Simulation summary

Meep, on r2SCAN+U with the gap of VASP's G0W0 from r2SCAN run on delafossite AgFeO2 in R-3m, rhombohedral, gap: G0W0, wavelength: 248, period: 100, width: 30, height: 150 finished: wire-grid polarizer extinction ratio at 248 nm = 35.5 dB, transmittance of the wire-grid polariser at a wavelength of 248 nm = 43 %
Meep, on r2SCAN run on trigonal Cu2PtSc3 in P-3m1, trigonal finished: wire-grid polarizer extinction ratio at 248 nm = 35.4 dB, transmittance of the wire-grid polariser at a wavelength of 248 nm = 44 %
Meep, on r2SCAN with the gap of HSE06 run on double perovskite Ca2MnO6Re finished: wire-grid polarizer extinction ratio at 248 nm = 21.5 dB, transmittance of the wire-grid polariser at a wavelength of 248 nm = 52 %
Meep, on r2SCAN run on monoclinic Hf4S8Sr in C2/m, monoclinic finished: wire-grid polarizer extinction ratio at 248 nm = 13.0 dB, transmittance of the wire-grid polariser at a wavelength of 248 nm = 64 %
an index that was given by hand run on UAlGe2 in P4/mmm, gap: HSE06, wavelength: 248, period: 100, width: 30, height: 150 (remark: with an index that was given by hand) finished: wire-grid polarizer extinction ratio at 248 nm = 17.9 dB, transmittance of the wire-grid polariser at a wavelength of 248 nm = 43 %, film n at 248 nm = 1.22, imaginary refractive index k of the film at 248 nm = 2.04
Meep, on r2SCAN+rVV10 run on cubic CaCdHg2 in Fm-3m, cubic finished: wire-grid polarizer extinction ratio at 248 nm = 14.1 dB, transmittance of the wire-grid polariser at a wavelength of 248 nm = 43 %
Meep, on r2SCAN with the gap of HSE06 run on tetragonal AlCuMg2Se4 in I-42m, tetragonal finished: wire-grid polarizer extinction ratio at 248 nm = 16.9 dB, transmittance of the wire-grid polariser at a wavelength of 248 nm = 57 %
Meep, on r2SCAN run on monoclinic C5HfZr5 in Cm, monoclinic finished: wire-grid polarizer extinction ratio at 248 nm = 39.2 dB, transmittance of the wire-grid polariser at a wavelength of 248 nm = 43 %
Meep, on r2SCAN run on Cr8Tc in R-3, gap: HSE06, wavelength: 248, period: 100, width: 30, height: 150 finished: wire-grid polarizer extinction ratio at 248 nm = 29.6 dB, transmittance of the wire-grid polariser at a wavelength of 248 nm = 59 %
Meep, on r2SCAN+rVV10 run on pilsenite (Bi4Te3) finished: wire-grid polarizer extinction ratio at 248 nm = 10.2 dB, transmittance of the wire-grid polariser at a wavelength of 248 nm = 37 %
Meep, on r2SCAN run on cubic Ag2GeLi in Fm-3m, cubic finished: wire-grid polarizer extinction ratio at 248 nm = 21.4 dB, transmittance of the wire-grid polariser at a wavelength of 248 nm = 46 %
Meep, on r2SCAN run on monoclinic N4Sc5Zr in C2/m, monoclinic finished: wire-grid polarizer extinction ratio at 248 nm = 26.8 dB
Meep, on r2SCAN+rVV10 run on trigonal SbSn4Te7 in P-3m1, trigonal finished: wire-grid polarizer extinction ratio at 248 nm = 17.0 dB, transmittance of the wire-grid polariser at a wavelength of 248 nm = 44 %
Meep, on r2SCAN+rVV10 run on tetragonal SSb4Y5 in I4/m, tetragonal finished: wire-grid polarizer extinction ratio at 248 nm = 32.6 dB, transmittance of the wire-grid polariser at a wavelength of 248 nm = 44 %
Meep, on r2SCAN+U with the gap of HSE06 run on monoclinic Cu2GeNiO5 in C2/m, monoclinic finished: wire-grid polarizer extinction ratio at 248 nm = 8.3 dB, transmittance of the wire-grid polariser at a wavelength of 248 nm = 69 %
Meep, on r2SCAN run on monoclinic OTi, gap: HSE06, wavelength: 248, period: 100, width: 30, height: 150 finished: wire-grid polarizer extinction ratio at 248 nm = 15.4 dB, transmittance of the wire-grid polariser at a wavelength of 248 nm = 50 %
Meep, on r2SCAN+U run on monoclinic Ag2CuFeO4 in P2/m, monoclinic, gap: own, wavelength: 248, period: 100, width: 30, height: 150 finished: wire-grid polarizer extinction ratio at 248 nm = 27.4 dB, transmittance of the wire-grid polariser at a wavelength of 248 nm = 45 %
an index that was given by hand run on AgHg2AlTe4 in I-42m, gap: HSE06, wavelength: 248, period: 100, width: 30, height: 150 (remark: with an index that was given by hand) finished: wire-grid polarizer extinction ratio at 248 nm = 32.3 dB, transmittance of the wire-grid polariser at a wavelength of 248 nm = 44 %, film n at 248 nm = 2.25, imaginary refractive index k of the film at 248 nm = 2.02
Meep, on r2SCAN run on hcp Sc finished: wire-grid polarizer extinction ratio at 248 nm = 9.4 dB, transmittance of the wire-grid polariser at a wavelength of 248 nm = 35 %
Meep, on r2SCAN+rVV10 run on hexagonal HgSnSr in P6_3/mmc, hexagonal finished: wire-grid polarizer extinction ratio at 248 nm = 19.6 dB, transmittance of the wire-grid polariser at a wavelength of 248 nm = 43 %
Meep, on r2SCAN run on hexagonal Hf6RuSb2 in P-62m, hexagonal finished: wire-grid polarizer extinction ratio at 248 nm = 32.6 dB, transmittance of the wire-grid polariser at a wavelength of 248 nm = 46 %
Meep, on r2SCAN run on rhombohedral HfN4Sc4 in R-3m, rhombohedral finished: wire-grid polarizer extinction ratio at 248 nm = 30.3 dB, transmittance of the wire-grid polariser at a wavelength of 248 nm = 46 %
Meep, on r2SCAN run on orthorhombic Bi2Pt3Sn in Cmcm, orthorhombic finished: wire-grid polarizer extinction ratio at 248 nm = 24.2 dB, transmittance of the wire-grid polariser at a wavelength of 248 nm = 46 %
an index that was given by hand run on Sc4Bi3Se in Cmmm, gap: HSE06, wavelength: 248, period: 100, width: 30, height: 150 (remark: with an index that was given by hand) finished: wire-grid polarizer extinction ratio at 248 nm = 25.3 dB, transmittance of the wire-grid polariser at a wavelength of 248 nm = 48 %, film n at 248 nm = 1.63, imaginary refractive index k of the film at 248 nm = 2.48
Meep, on r2SCAN+rVV10 run on monoclinic ordered GeTe0.5Se0.5 in Pm, monoclinic finished: wire-grid polarizer extinction ratio at 248 nm = 21.9 dB, transmittance of the wire-grid polariser at a wavelength of 248 nm = 48 %
Meep, on r2SCAN run on cubic GaGd3O in Pm-3m, cubic finished: wire-grid polarizer extinction ratio at 248 nm = 22.6 dB, transmittance of the wire-grid polariser at a wavelength of 248 nm = 44 %
Meep, on r2SCAN run on trigonal Ga2LiMgNi2 in P-3m1, trigonal finished: wire-grid polarizer extinction ratio at 248 nm = 27.9 dB, transmittance of the wire-grid polariser at a wavelength of 248 nm = 48 %
Meep, on r2SCAN run on monoclinic In2OTi6 in C2/m, monoclinic finished: wire-grid polarizer extinction ratio at 248 nm = 27.3 dB, transmittance of the wire-grid polariser at a wavelength of 248 nm = 45 %
Meep, on r2SCAN+U with the gap of HSE06 run on rhombohedral Al3CoO6 in R3, rhombohedral finished: wire-grid polarizer extinction ratio at 248 nm = 8.1 dB, transmittance of the wire-grid polariser at a wavelength of 248 nm = 75 %
Meep, on PBEsol run on L11 CuNi, gap: HSE06, wavelength: 248, period: 100, width: 30, height: 150 finished: wire-grid polarizer extinction ratio at 248 nm = 22.8 dB, transmittance of the wire-grid polariser at a wavelength of 248 nm = 45 %
Meep, on r2SCAN+U with the gap of HSE06 run on murdochite-type MnNi6O8 finished: wire-grid polarizer extinction ratio at 248 nm = 21.6 dB, transmittance of the wire-grid polariser at a wavelength of 248 nm = 43 %
Meep, on r2SCAN with the gap of HSE06 run on triclinic Mn3Nd2S12Sb4 in P-1, triclinic finished: wire-grid polarizer extinction ratio at 248 nm = 40.6 dB, transmittance of the wire-grid polariser at a wavelength of 248 nm = 40 %